formula & space group & case & functional & result & experiment \\
\hline
(20$\bar{2}$3)-oriented C2 V1 W1 surface & P6$_{3}$/mmc & - & r²SCAN & E$_{surf}$ 2.89 J m-2 & - \\
Ag1 Ge1 H2 I3 S1 & Cc & carriers: holes & HSE06 with spin-orbit coupling where it matters, at 300 K & hole density-of-states effective mass (HSE06) 0.58 m₀ & - \\
(112)-oriented Fe1 Tc1 Ti2 surface & P4/mmm & - & r²SCAN & vacuum work function 3.97 eV & - \\
Os10 Sc5 Ta3 Zr2 & I4/mmm & - & r²SCAN & shear modulus of elasticity 120 GPa; modulus of elasticity 307 GPa & - \\
Cd5 Hg5 S8 Te2 & P2$_{1}$ & - & r2SCAN+rVV10 & cell volume per atom 26.9 Å^3/atom & - \\
In2 S3 & Ia$\bar{3}$ & - & HSE06 & calculated smallest valence-to-conduction band separation at the same k-point 1.75 eV & In2 S3 (β, tetragonal, spinel type, I41/amd): smallest direct gap = 2.03 eV \\
As1 Ba4 Se3 & I4/mmm & - & r2SCAN+rVV10 & ρ 4.92 g cm⁻³; E$_{hull}$ (compound itself excluded from the hull) 106 meV/atom; E$_{coh}$ 4.53 eV atom⁻¹; DOS at the Fermi level 0.27 per eV per atom & - \\
Ge1 S1 Se1 & P2$_{1}$/c & - & r2SCAN+rVV10 & ρ 3.95 g cm⁻³; E$_{hull}$ (compound itself excluded from the hull) 7 meV/atom; E$_{coh}$ 3.62 eV atom⁻¹ & Ge1 S1 Se1 (β): density = 3.6 g/cm³ (after shock compression) \\
(113)-oriented Mo7 V1 surface & P4/mmm & - & r²SCAN & E$_{surf}$ 3.30 J m-2 & - \\
(210)-oriented Au1 Cu4 Sc1 surface & F$\bar{4}$3m & - & r²SCAN & E$_{surf}$ 1.75 J m-2 & - \\
(100)-oriented Ge1 Os5 Ti4 surface & P4/m & - & r²SCAN & vacuum work function 4.51 eV & - \\
Bi3SbS6 & P21/m & neutral S vacancy & r2SCAN+rVV10 & M$_{tot}$(with vacancy) − M$_{tot}$(pristine) 0.00 μ_B & - \\
Br12 Fe1 Zr6 & R$\bar{3}$ & - & r2SCAN+rVV10 & ΔH$_{f}$ -1.40 eV atom⁻¹ & - \\
Cd1 Mg3 S4 & I4/mmm & - & r2SCAN+rVV10 & cell volume per atom 18.2 Å^3/atom & - \\
Cu15 Ir8 O30 Sc7 & C2/m & - & HSE06 & magnetic moment per atom 0.00 Bohr magnetons per atom & - \\
PbBe3O4 & P-62c & (10-10) surface & r²SCAN & E$_{surf}$ 0.51 J m-2 & - \\
Ca1 Ge2 S2 & P$\bar{3}$m1 & - & r²SCAN & cell volume per atom 24.4 Å^3/atom & - \\
Co1 Ge48 Ti47 & Pm & - & r²SCAN & ΔH$_{f}$ -0.60 eV atom⁻¹ & - \\
GdIn31As32 & P-43m & - & r2SCAN+rVV10 & ρ 5.60 g cm⁻³; E$_{hull}$ (compound itself excluded from the hull) 27 meV/atom; E$_{coh}$ 3.26 eV atom⁻¹ & - \\
(010)-oriented O11 Si2 Ti2 Y2 surface & P2$_{1}$/c & - & r²SCAN & E$_{surf}$ 1.05 J m-2 & - \\
Mg2 Ni1 O3 & P4/mmm & - & HSE06 & magnetic moment per atom 0.00 Bohr magnetons per atom & - \\
Al4 C6 Zr3 & R$\bar{3}$m & - & r²SCAN & shear modulus of elasticity 143 GPa; modulus of elasticity 346 GPa & - \\
Lu2ZnSe4 & Pnma & neutral Se vacancy, Se-rich & r2SCAN+rVV10 & formation energy E$_{f}$ 3.96 eV & - \\
Ir4GaAl3 & P4/mmm & - & r²SCAN & magnetic moment per atom 0.00 Bohr magnetons per atom & - \\